{"formula": "(1 1 0) half-Heusler LiCdAs surface", "case": "top layer LiCdAs, then LiCdAs, from the bulk band edges", "xc": "r2SCAN", "VBM depth below vacuum [eV]": 4.32}
{"formula": "(0 0 1) KSb₂Se₄ surface", "sg": "#2", "case": "top layer Sb, then Se", "xc": "r2SCAN+rVV10", "surface energy per unit area [J/m^2]": 0.28}